r²SCAN run on BaPt2P [I4_1/amd] finished: DOS near E_F (about ±0.2 eV) = 0.310 states/eV per atom
PBEsol run on TaTi2Cr4Mo [Pmmm] finished: DOS near E_F (about ±0.2 eV) = 1.144 states/eV per atom, Voigt–Reuss–Hill shear modulus = 53.20 GPa, E_Hill = 147.2 GPa, ν_H = 0.384, polycrystalline P-wave velocity = 5.622 km s⁻¹, polycrystalline transverse sound velocity = 2.443 km s⁻¹
r²SCAN run on SrZn5P4 [P-3m1] finished: DOS near E_F (about ±0.2 eV) = 0.059 states/eV per atom
LDA run on B2 CoGa, +1.2% uniaxial strain parallel to [001] finished: DOS near E_F (about ±0.2 eV) = 0.654 states/eV per atom, mean magnitude of the group velocity on the Fermi surface = 2.811 10⁵ m/s, ΔE vs. the undeformed cell = 0.089 meV/atom, stress along the uniaxial loading direction (positive for tension) = 0.484 GPa
HSE06 run on AuPbBi [P3m1] finished: DOS near E_F (about ±0.2 eV) = 0.357 states/eV per atom, mean magnitude of the group velocity on the Fermi surface = 10.10 10⁵ m/s
r²SCAN run on V7Co [I4/mmm] finished: DOS near E_F (about ±0.2 eV) = 0.866 states/eV per atom, Voigt–Reuss–Hill shear modulus = 61.84 GPa, E_Hill = 168.7 GPa, stiffness matrix element C11 = 283.2 GPa, stiffness matrix element C12 = 192.5 GPa, stiffness matrix element C13 = 147.2 GPa
r2SCAN+rVV10 run on MnTe2 (manganese ditelluride) [Cmce] finished: DOS near E_F (about ±0.2 eV) = 0.428 states/eV per atom, spin polarization ratio near the Fermi energy = 63.82 %, largest on-site spin moment = 3.664 μB [experimental value: MnTe2 (pyrite, Pa-3): ordered moment 5 μB (for Mn)]
PBEsol run on CaTiH4 [R-3m] finished: DOS near E_F (about ±0.2 eV) = 0.293 states/eV per atom, Voigt–Reuss–Hill shear modulus = 49.02 GPa, E_Hill = 123.5 GPa, stiffness matrix element C11 = 143.3 GPa, stiffness matrix element C12 = 60.04 GPa, stiffness matrix element C13 = 44.83 GPa
OFR2 run on RuCoNi2Al4 [Amm2] finished: DOS near E_F (about ±0.2 eV) = 0.376 states/eV per atom, spin polarization ratio near the Fermi energy = 20.88 %, largest on-site spin moment = 0.659 μB
LDA run on Nb4RuAlC2 [P-6m2] finished: DOS near E_F (about ±0.2 eV) = 0.490 states/eV per atom
TM run on Nb4InGaC2 [P-6m2] finished: DOS near E_F (about ±0.2 eV) = 0.438 states/eV per atom
r²SCAN run on Pd2Pt2Al [I4/mmm] finished: DOS near E_F (about ±0.2 eV) = 0.904 states/eV per atom
PBEsol+SOC run on MnCo2Ni [P4/mmm] finished: DOS near E_F (about ±0.2 eV) = 1.451 states/eV per atom, largest on-site spin moment = 2.107 μB, maximum absolute m_orb over all atomic sites = 0.016 μB
PBEsol run on NbIr2Ru [Cmcm] finished: DOS near E_F (about ±0.2 eV) = 0.715 states/eV per atom
WC run on MnFe3 [P2/m] finished: DOS near E_F (about ±0.2 eV) = 1.080 states/eV per atom, mean magnitude of the group velocity on the Fermi surface = 2.806 10⁵ m/s, spin polarization ratio near the Fermi energy = 42.10 %, largest on-site spin moment = 2.098 μB
r²SCAN run on Zr4CrN5 [R-3m], +3.6% uniaxial strain along [0001] finished: DOS near E_F (about ±0.2 eV) = 0.275 states/eV per atom, spin polarization ratio near the Fermi energy = -21.09 %, largest on-site spin moment = 2.520 μB
r²SCAN run on VMoPtNi [Pmmm] finished: DOS near E_F (about ±0.2 eV) = 0.872 states/eV per atom, mean magnitude of the group velocity on the Fermi surface = 3.223 10⁵ m/s
PBEsol run on MgSn3S4 [R-3m] finished: DOS near E_F (about ±0.2 eV) = 0.042 states/eV per atom, Voigt–Reuss–Hill shear modulus = 31.09 GPa, E_Hill = 80.34 GPa, stiffness matrix element C11 = 99.02 GPa, stiffness matrix element C12 = 38.42 GPa, stiffness matrix element C13 = 52.34 GPa
r²SCAN run on MnAu6Ag2 [C2/m], -2.4% biaxial strain in the (100) plane finished: DOS near E_F (about ±0.2 eV) = 0.267 states/eV per atom, largest on-site spin moment = 4.380 μB, direction-averaged in-plane stress σ_ip (positive for tension) = -3.333 GPa
HSE06 run on W3BC3 [Imm2] finished: DOS near E_F (about ±0.2 eV) = 0.436 states/eV per atom
r2SCAN+SOC run on Ti2Co3NiSiGe3 [P1], +1% uniaxial strain parallel to [100] finished: DOS near E_F (about ±0.2 eV) = 0.711 states/eV per atom
LDA run on Mn3Co3Ni2 [Immm] finished: DOS near E_F (about ±0.2 eV) = 1.277 states/eV per atom, spin polarization ratio near the Fermi energy = 31.56 %, largest on-site spin moment = 2.441 μB
HSE06 run on LuNi4Ga2Al [R-3m], (10-10) in-plane biaxial strain of +0.5% finished: DOS near E_F (about ±0.2 eV) = 0.332 states/eV per atom, ΔE vs. the undeformed cell = 0.389 meV/atom, direction-averaged in-plane stress σ_ip (positive for tension) = 0.899 GPa
r²SCAN run on Ta3Ru3Pd2 [Pmmm], (100) in-plane biaxial strain of -2.25%, no out-of-plane cell relaxation finished: DOS near E_F (about ±0.2 eV) = 0.668 states/eV per atom, ΔE vs. the undeformed cell = 29.29 meV/atom, direction-averaged in-plane stress σ_ip (positive for tension) = -14.25 GPa
rSCAN run on Mo2Ni [I4/mcm], +1.6% biaxial strain in the (001) plane finished: DOS near E_F (about ±0.2 eV) = 1.024 states/eV per atom
HISS run on Fe5Hg [Cmmm] finished: DOS near E_F (about ±0.2 eV) = 0.358 states/eV per atom, spin polarization ratio near the Fermi energy = -37.74 %, largest on-site spin moment = 3.405 μB
rev-vdW-DF2 run on Hf2TaSe6 [R-3], (0001) in-plane biaxial strain of +1.6%, no out-of-plane cell relaxation finished: DOS near E_F (about ±0.2 eV) = 0.442 states/eV per atom, ΔE vs. the undeformed cell = 5.353 meV/atom, direction-averaged in-plane stress σ_ip (positive for tension) = 2.239 GPa
PBEsol run on HfZrSi2 [P4/mmm], +3% uniaxial strain along [100] finished: DOS near E_F (about ±0.2 eV) = 0.239 states/eV per atom, mean magnitude of the group velocity on the Fermi surface = 3.973 10⁵ m/s, ΔE vs. the undeformed cell = 3.967 meV/atom, stress along the uniaxial loading direction (positive for tension) = 1.903 GPa
HSE06 run on BaNiO3 (barium nickelate) [Pm-3m] finished: DOS near E_F (about ±0.2 eV) = 0.322 states/eV per atom, largest on-site spin moment = 1.230 μB
LDA run on USn [Pm-3m] finished: DOS near E_F (about ±0.2 eV) = 3.568 states/eV per atom, mean magnitude of the group velocity on the Fermi surface = 1.291 10⁵ m/s, spin polarization ratio near the Fermi energy = 62.71 %, largest on-site spin moment = 2.173 μB
PBEsol run on ZrCo2Sb2 [P-3m1], at a pressure of 3 GPa finished: DOS near E_F (about ±0.2 eV) = 0.758 states/eV per atom
r²SCAN run on MgErCu2 [Fm-3m] (remark: not the ground state) finished: DOS near E_F (about ±0.2 eV) = 0.810 states/eV per atom, mean magnitude of the group velocity on the Fermi surface = 4.525 10⁵ m/s, spin polarization ratio near the Fermi energy = -14.41 %, Voigt–Reuss–Hill shear modulus = 27.59 GPa, E_Hill = 73.72 GPa, stiffness matrix element C11 = 108.1 GPa